Computed values

amorphous InGaZnO4 (cooled at 3 K/ps), O atom (bonded to 3 Ga; 2.90 Å from the defect) at interstitial H (charge -1; as H on metal; nearest metals Zn at 1.7 Å, Zn at 1.9 Å, In at 2.2 Å, Ga at 2.7 Å and Ga at 3.1 Å) | r²SCAN (remark: such values missed their lab check; a learned potential made the glass; usually not the lowest form at this charge; includes a lasting rearrangement of the glass) | nuclear quadrupole coupling constant C_Q of ¹⁷O 5.62 MHz | η (EFG) 0.49